Calculated properties

formula	symmetry	functional	remark	paramagnet's power factor at 600 K by DMFT [μW/(cm K²)]	paramagnet's electronic thermal conductivity at 600 K by DMFT [W/(m K)]
Sc$_{5}$ZrCo$_{4}$	P4/mmm, #123	r2SCAN+DMFT at 600 K with a fixed double counting	with mostly assumed scattering	0.0	31.8